Computed values

At the DFT-r2SCAN level, Ti₃InB (Pm3̄m) shows an electron-phonon coupling constant λ of 0.387 and a mean free path of electrons at 300 K of 3.089 nm.
According to DFT-r2SCAN, ordered In₀.₇₅Ga₀.₂₅P₀.₅As₀.₅ (Amm2) (applied [100]–[010] shear of +3.38%) has a strain energy Es of 2.127 meV per atom and a τ_shear of 0.786 GPa.
At the DFT-HSE06 level, MgSrZn₂O₄ (I4̄2m) shows a calculated direct gap Eg,dir of 3.366 eV.
According to BEEF-vdW, LiTiCu₄ (F4̄3m) (constrained to the LiZrCu₄ lattice) has a DOS near EF (about ±0.2 eV) of 0.813 states/eV per atom.